Computed values

Q: What does DFT (r2SCAN) give for the neutral B_i defect in Ca6InO8 (space group Fm-3m, cubic) (30-atom cell) (remark: doubtful: the average over energy may be far from the value at the Fermi level itself, and can even change the other way)?
A: The density of states within about 0.4 eV of the Fermi level is 0.086 states/eV per atom.

Task: estimate the r2SCAN+D3(BJ) result for a nanosheet of HfPt2Se8Ti (space group C2, monoclinic) (1 layer) (remark: doubtful: the result may have an error that comes from the set-up or the analysis).
Answer: electron affinity 4.75 eV

Task: estimate the DFT (r2SCAN) result for the neutral Cr_Mo defect in Cr2Mo (space group P63/mmc, hexagonal) (36-atom cell, Cr-rich) (remark: doubtful).
Answer: defect formation energy 1.27 eV

Task: estimate the HISS result for C2HfS2Sc3 (space group P3m1, trigonal).
Answer: density of states within about 0.2 eV of the Fermi level 0.208 states/eV per atom

Task: estimate the DFT (PBEsol) result for Zr substituting for W in V6WGe (space group Pm-3) (1 in 4).
Answer: substitution energy 1.16 eV

Q: What does evGW@r2SCAN give for aluminate sodalite Al6Cd4O12S?
A: The calculated widest gap near the Fermi level is 5.567 eV and the calculated gap between filled and empty levels is 5.567 eV.

Task: estimate the hybrid DFT (HSE06) result for a (001)-oriented BeF3Rb surface (space group P212121, orthorhombic) (18.8 Å film).
Answer: mean distance to the nearest neighbour 1.784 Å, distance between the film's outermost nuclei 16.59 Å and shortest distance between two atoms 1.500 Å

Q: What does SevenNet-0 (machine-learned potential) give for BeCdHg3S5 (space group P1, triclinic)?
A: The transverse speed of sound in a polycrystal is 1.716 km/s and the elastic Debye temperature is 199.9 K.

Task: estimate the HISS result for a (11-20)-oriented As2CoO6 surface (space group P-31m, trigonal) (4.8 Å film) (remark: not the ground state).
Answer: ionization energy 9.49 eV

Q: What does hybrid DFT (HSE06) give for the (10-11) surface of Na4BaAs2 (space group R-3m) (12.8 Å film)?
A: The calculated smallest direct gap is 0.480 eV.

Task: estimate the DFT (PBEsol) result for a (010)-oriented Al3As4In2P surface (space group Cm, monoclinic) (8.2 Å film).
Answer: electron affinity 4.15 eV

Q: What does DFT (r2SCAN) give for the neutral La_In defect in B2 InLa (32-atom cell, In-rich) (remark: doubtful)?
A: The defect formation energy is 2.82 eV.

Task: estimate the r2SCAN+rVV10 result for a (10-10)-oriented Ga3Ni2RhZr3 surface (space group P-62m, hexagonal) (6.0 Å film).
Answer: work function 4.02 eV

Q: What does v2-sregTM give for a nanosheet of Fe2Ga2S5 (space group P-3m1, trigonal) (1 layer) (remark: not the ground state)?
A: The net moment is 0.87 μB/atom.

Q: What does DFT (PBEsol) give for the (001) surface of Pt4Cu5 (space group I4/mmm) (7.6 Å film)?
A: The surface energy is 2.11 J/m2.

Q: What does r2SCAN+SOC give for a (110)-oriented C2HfTa surface (space group P4/nmm, tetragonal) (9.0 Å film) (remark: doubtful: it includes the strain energy of another functional's geometry)?
A: The surface energy is 1.63 J/m2.